With r2SCAN, we obtain for a Zn atom (bonded to 4 O; 2.16 Å from the defect) at interstitial H (charge -1; as a hydroxyl; nearest metals Zn at 2.2 Å, Zn at 2.4 Å, Zn at 2.4 Å, Zn at 2.4 Å and Zn at 2.7 Å) in amorphous Ga-Zn mixed oxide with a molar Ga-to-Zn ratio of 1:2 (remark: such values missed their lab check; a learned potential made the glass; metals trap two of the electrons, and in HSE06 such forms are almost never as stable as charge +1; includes a lasting rearrangement of the glass) a ⁶⁷Zn NMR quadrupolar coupling parameter C_Q of -13.2 MHz and an EFG asymmetry parameter η of 0.74.

With HSE06 on r2SCAN geometries, we obtain for a Zn atom (bonded to 4 O; 2.45 Å from the defect) at interstitial H (charge +1; as a hydroxyl; nearest metals Zn at 2.3 Å, Zn at 2.5 Å, In at 2.6 Å, In at 2.8 Å and In at 2.8 Å) in a-In–Ga–Zn–O with cation ratio In:Ga:Zn = 3:1:1 (remark: such values missed their lab check; a learned potential made the glass; includes a lasting rearrangement of the glass) a ⁶⁷Zn NMR quadrupolar coupling parameter C_Q of 24.2 MHz.

Calculations on a Zn atom (bonded to 4 O; to 5 O without the defect; 1.98 Å from the defect) at an O vacancy (charge +2; the missing O was bonded to 1 Ga and 3 Zn; nearest metals Ga at 1.8 Å, Zn at 2.0 Å, Zn at 2.3 Å, Zn at 2.5 Å and Ga at 2.9 Å) in a-In–Ga–Zn–O with cation ratio In:Ga:Zn = 1:1:4 with r2SCAN (remark: such values missed their lab check; a learned potential made the glass) yield a ⁶⁷Zn NMR quadrupolar coupling parameter C_Q of -28.6 MHz and an EFG asymmetry parameter η of 0.32.

With LAK on r2SCAN geometries, we obtain for a Zn atom (bonded to 5 O; to 6 O without the defect; 2.71 Å from the defect) at interstitial H (charge -1; as a hydroxyl; nearest metals Ga at 2.3 Å, Ga at 2.4 Å, Ga at 2.4 Å, Zn at 2.7 Å and Ga at 3.1 Å) in amorphous Ga-Zn mixed oxide with a molar Ga-to-Zn ratio of 5:1 (remark: such values missed their lab check; a learned potential made the glass; metals trap two of the electrons; includes a lasting rearrangement of the glass) a ⁶⁷Zn NMR quadrupolar coupling parameter C_Q of -14.2 MHz.

With r2SCAN, we obtain for a Zn atom (bonded to 4 O; 3.93 Å from the defect) at interstitial H (charge +1; as a hydroxyl; nearest metals Ga at 2.3 Å, Zn at 2.5 Å, Ga at 2.7 Å, In at 2.7 Å and Ga at 3.0 Å) in a-In–Ga–Zn–O with cation ratio In:Ga:Zn = 3:2:1 (remark: such values missed their lab check; a learned potential made the glass; the sign means little, as η is near 1) a ⁶⁷Zn NMR quadrupolar coupling parameter C_Q of -19.8 MHz and an EFG asymmetry parameter η of 0.93.

Calculations on a Zn atom (bonded to 5 O; to 4 O without the defect; 3.97 Å from the defect) at an O vacancy (charge 0; the missing O was bonded to 1 In, 1 Ga and 1 Zn; nearest metals Ga at 1.6 Å, Zn at 1.8 Å, In at 2.5 Å, Zn at 3.2 Å and Ga at 3.3 Å) in amorphous In-Ga-Zn oxide (In:Ga:Zn = 1:2:1) with LAK on r2SCAN geometries (remark: such values missed their lab check; a learned potential made the glass) yield a ⁶⁷Zn NMR quadrupolar coupling parameter C_Q of -20.7 MHz.

With LAK on r2SCAN geometries, we obtain for a Zn atom (bonded to 4 O at 1.96 to 2.01 Å) (the higher in coupling of 2 such) in amorphous Ga-Zn mixed oxide with a molar Ga-to-Zn ratio of 1:5 (quenched, defect-free, sample ID 7) (remark: such values missed their lab check; a learned potential made the glass) a ⁶⁷Zn NMR quadrupolar coupling parameter C_Q of 19.6 MHz.

With r2SCAN, we obtain for a Zn atom (bonded to 4 O; 1.98 Å from the defect) at an O vacancy (charge 0; the missing O was bonded to 2 In and 2 Zn; nearest metals In at 1.5 Å, Zn at 2.0 Å, In at 2.5 Å, Zn at 2.5 Å and Zn at 3.3 Å) in amorphous In-Zn mixed oxide with a molar In-to-Zn ratio of 1:5 (remark: such values missed their lab check; a learned potential made the glass; includes a lasting rearrangement of the glass) a ⁶⁷Zn NMR quadrupolar coupling parameter C_Q of 16.8 MHz and an EFG asymmetry parameter η of 0.70.